Calculated properties

At the G0W0 with the Wannier-Mott model (from r2SCAN) level, CsAgH₂ (I4̄2d, No. 122) (remark: with the binding by the Wannier-Mott model) shows a computed optical energy gap from BSE on top of G0W0 of 3.52 eV.
According to G0W0 with the Bethe-Salpeter equation (from r2SCAN), alpha-boron oxide (P3₁21, No. 152) (remark: estimated for the indirect exciton, with the direct one at 8.39 eV) has a computed optical energy gap from BSE on top of G0W0 of 8.13 eV. When it is measured, the band gap is 9.0 eV (α, hexagonal).
According to G0W0 with the Bethe-Salpeter equation (from r2SCAN), SrBi₂O₆ (P3̄1m, No. 162) (remark: estimated for the indirect exciton, with the direct one at 2.85 eV) has a computed optical energy gap from BSE on top of G0W0 of 2.64 eV. Measurements on it find an optical gap of 2.0 eV (diffuse reflectance).
According to G0W0 with the Bethe-Salpeter equation (from r2SCAN), Na₃MgNbO₅ (C2/m, No. 12) has a computed optical energy gap from BSE on top of G0W0 of 4.37 eV, a lowest G₀W₀-BSE excitation energy at Q = 0 of 4.37 eV and a computed exciton binding energy included in the optical gap of 1.66 eV.
According to G0W0 with the Bethe-Salpeter equation (from r2SCAN), Li₄VO₄F (P2₁, No. 4) has a computed optical energy gap from BSE on top of G0W0 of 4.25 eV, a lowest G₀W₀-BSE excitation energy at Q = 0 of 4.26 eV and a computed exciton binding energy included in the optical gap of 3.01 eV.
According to G0W0 with the Bethe-Salpeter equation (from r2SCAN), CaSO4 (Cmce) (remark: estimated for the indirect exciton, with the direct one at 9.00 eV) has a computed optical energy gap from BSE on top of G0W0 of 8.70 eV.
At the G0W0 with the Bethe-Salpeter equation (from r2SCAN) level, magnesium alanate (P2, No. 3) (remark: estimated for the indirect exciton, with the direct one at 5.83 eV) shows a computed optical energy gap from BSE on top of G0W0 of 5.72 eV.
According to G0W0 with the Bethe-Salpeter equation (from r2SCAN), NaAlS₂ (I4̄2d, No. 122) has a computed optical energy gap from BSE on top of G0W0 of 5.44 eV, a lowest G₀W₀-BSE excitation energy at Q = 0 of 5.44 eV and a computed exciton binding energy included in the optical gap of 0.30 eV.
At the G0W0 with the Bethe-Salpeter equation (from r2SCAN) level, ScHBrCl (P6₃mc, No. 186) shows a computed optical energy gap from BSE on top of G0W0 of 4.14 eV, a lowest G₀W₀-BSE excitation energy at Q = 0 of 4.23 eV and a computed exciton binding energy included in the optical gap of 0.56 eV.
At the G0W0 with the Bethe-Salpeter equation (from r2SCAN) level, γ-sodium aluminate shows a computed optical energy gap from BSE on top of G0W0 of 6.28 eV, a lowest G₀W₀-BSE excitation energy at Q = 0 of 6.28 eV and a computed exciton binding energy included in the optical gap of 0.89 eV.
At the G0W0 with the Bethe-Salpeter equation (from r2SCAN) level, Ba₃Se₂Cl₂ (R3̄m, No. 166) (remark: estimated for the indirect exciton, with the direct one at 4.20 eV) shows a computed optical energy gap from BSE on top of G0W0 of 4.01 eV.
According to G0W0 with the Bethe-Salpeter equation (from r2SCAN), LiSr₄B₃N₆ (Im3̄m, No. 229) (remark: estimated for the indirect exciton, with the direct one at 4.26 eV) has a computed optical energy gap from BSE on top of G0W0 of 3.35 eV.